Computed values

* Ga2Co3Mn (space group No. 164), neutral point defect V_Co (next to 5 Ga and 3 Mn), 36-atom host supercell: SOGGA D(E) averaged from about 0.4 eV below to about 0.4 eV above EF 0.750 states/eV per atom, spin polarization P close to the Fermi level 26.74 %, total spin moment ms of the cell 25.93 μ_B, maximum atom-resolved spin moment 3.001 μ_B
* Nb12Sc8Ge11As (space group No. 44): DFT-HSE06 D(E) averaged from about 0.4 eV below to about 0.4 eV above EF 0.398 states/eV per atom
* Ti7C3N4 (space group No. 166), point defect B_N (site 2 of 2), dopant: B, 8.33%: DFT-PBEsol D(E) averaged from about 0.4 eV below to about 0.4 eV above EF 0.303 states/eV per atom
* WNbS3Te (space group No. 25), point defect Sb_W (10-fold site), 1 out of 4: r2SCAN+SOC D(E) averaged from about 0.4 eV below to about 0.4 eV above EF 0.364 states/eV per atom
* Ag2Pt3 (space group No. 1), point defect Mg_Ag (site 3 of 4), 1 out of 12: r2SCAN+rVV10 D(E) averaged from about 0.4 eV below to about 0.4 eV above EF 0.731 states/eV per atom
* BiY2PS2 (space group No. 115): SG4 (remark: doubtful) D(E) averaged from about 0.4 eV below to about 0.4 eV above EF 0.081 states/eV per atom, enthalpy of mixing ΔH_mix from the P4/nmm end members YBiS and YPS -33.05 meV atom⁻¹
* Ti5Se4 (space group I4/m), Pb substituting for Ti (7-fold site), 1 in 15: DFT-PBEsol D(E) averaged from about 0.4 eV below to about 0.4 eV above EF 0.693 states/eV per atom
* Al8Fe5 (space group No. 217), point defect Ti_Fe (12-fold site), 1 out of 10: DFT-r2SCAN D(E) averaged from about 0.4 eV below to about 0.4 eV above EF 0.435 states/eV per atom, spin polarization P close to the Fermi level -26.31 %, total spin moment ms of the cell 18.37 μ_B, maximum atom-resolved spin moment 2.614 μ_B